orthorhombic PbAg2SnS4 in I222, No. 23, in the CaAg2SnS4 lattice
functional: HSE06 hybrid DFT
computed band gap: 1.78 eV

Cr5Si in P-3m1
functional: MACE-MPA-0 (machine-learned potential)
remark: without LO-TO splitting
top optical phonon: 358 cm-1

Fe3CuN in Pm-3m
functional: DFT (PBEsol)
volume: 10.1 Å³/atom

HfZrO2Se2 in Pmm2
functional: MACE-MPA-0 (machine-learned potential)
remark: without LO-TO splitting
top optical phonon: 404 cm-1

monoclinic MoSn3S6Se2 in C2/m, No. 12, P = 3 GPa
functional: DFT (PBEsol)
density of states within about 0.4 eV of the Fermi level: 0.489 states/eV per atom

FeCoSi in Pnma, at 7.5 GPa
functional: HSE06 hybrid DFT
remark: doubtful: the cells may be in different spin or electronic states, so their differences needn't come from the stated change
density of states within about 0.4 eV of the Fermi level: 0.310 states/eV per atom
spin polarisation near the Fermi level: -25.79 %
largest spin moment on one atom: 2.592 μB

monoclinic SrBi2O4 in C2/m, No. 12, (100) biaxial strain, ε = -1%
functional: r²SCAN+D3(BJ)
remark: doubtful
hole mass (harmonic mean over directions): 1.735 m_e

orthorhombic Cu5Fe in Cmmm, No. 65
functional: HSE06 hybrid DFT
net moment: 0.57 μB/atom

monoclinic U2CoS5 in C2/c, No. 15, (001) biaxial strain, ε = +4.5%
functional: PET-OMat-S (machine-learned potential)
energy relative to the unstrained cell: 22.08 meV/atom
mean in-plane stress, positive in tension: 3.831 GPa

orthorhombic VCrPt14 in Imm2, No. 44
functional: SevenNet-0 (machine-learned potential)
remark: without LO-TO splitting
top optical phonon: 160 cm-1

Na2YLaO4 in P2/m
functional: DD-PBE0
computed smallest direct gap: 6.574 eV

Ga7As4Sb3 in R3
functional: PBEsol0
volume: 24.4 Å³/atom

Ta4PdCu in P4/mmm
functional: BLYP
volume: 17.4 Å³/atom

tetragonal Li2MgCdSb2 in P-4m2, No. 115
functional: DFT-LDA
lowest optical phonon at the zone centre (negative if imaginary): 55.98 cm⁻¹

tetragonal Y2Cu4Bi5 in I4/mmm, No. 139
functional: TASK
density of states within about 0.4 eV of the Fermi level: 0.296 states/eV per atom

tetragonal Rb2TeO2F4 in I4/m, No. 87, uniaxial ε_[100] = -2.25%, ε⊥ = 0
functional: evGW@r²SCAN
onset of strong absorption (10 per μm): 9.432 eV
reflectance at 589 nm: 2.967 %
refractive index at 589 nm: 1.416
extinction coefficient at 589 nm: 0.000
refractive index at 193 nm: 1.476
extinction coefficient at 193 nm: 0.000